Simulation summary

- CH$_3$C(C)CHC(CH$_3$)CHO_ads on ruthenium (10$\bar{1}$1): optB88-vdW//rev-vdW-DF2 (remark: the same calculation in rev-vdW-DF2 missed its lab check) formation energy (against CH4(g), H2O(g) and H2(g)) 4.49 eV
- loss of OH from gas-phase NH$_2$OH⁺ to form NH$_2$⁺, parent molecule: hydroxylamine: ωB97M-V//ωB97X-D3(BJ) (remark: not checked against measurements) dissociation energy at 0 K 4.73 eV
- InGaZnO$_4$ quenched into the amorphous state at 3 K ps⁻¹, O atom (bonded to 1 In and 3 Zn; 3.50 Å from the defect) at an O vacancy (charge 0; the missing O was bonded to 1 In, 1 Ga and 2 Zn; nearest metals Ga at 1.7 Å, Zn at 1.7 Å, In at 2.6 Å, Zn at 2.8 Å and Ga at 3.7 Å): HSE06 on r²SCAN geometries (remark: such values missed their lab check; a learned potential made the glass) quadrupole coupling C_Q of ¹⁷O 2.61 MHz
- wurtzite Al$_{0.75}$Sc$_{0.25}$N co-doped with Ti on 8.33% of cation sites and C on 8.33% of anion sites, fully relaxed, single Al$_{32}$Sc$_{12}$Ti$_4$C$_4$N$_{44}$ SQS: r²SCAN+rVV10 (remark: this method missed its lab check) optical permittivity perpendicular to c 5.37, optical permittivity along c 5.80
- orthorhombic iridium monosilicide in No. 62, vacant Ir site (VIr): PBEsol + transition-state theory with r²SCAN vibrations (remark: the same calculation in r2SCAN missed its lab check on diffusion in compounds; the perfect crystal would probably distort at 0 K; a lower path may exist; the crystal distorts easily, so it may depend on the cell) log10 of the defect's own diffusion coefficient in cm²/s at 300 °C (along a) -26.1
- gas-phase reaction Pb(OiPr)2 → Pb(OH)(OiPr) + propene: CCSD(T)//PBE0-D3(BJ) (remark: not checked against measurements) reaction enthalpy at 298 K 57.9 kJ/mol
- gas-phase EI fragmentation pathway InClBr + e⁻ → InCl + Br⁺ + 2e⁻: PBE0-D3(BJ)//ωB97X-D3(BJ) (remark: not checked against measurements) thermochemical threshold energy at 0 K 13.23 eV
- gaseous Mo(CO)2(PF3), name: dicarbonyl(trifluorophosphine)molybdenum: r²SCAN-D4//ωB97X-D3(BJ) (remark: not checked against measurements) vertical ionization energy 8.42 eV, adiabatic ionization energy 8.13 eV, vertical electron affinity 1.36 eV, adiabatic electron affinity 1.50 eV, anion vertical detachment energy 1.54 eV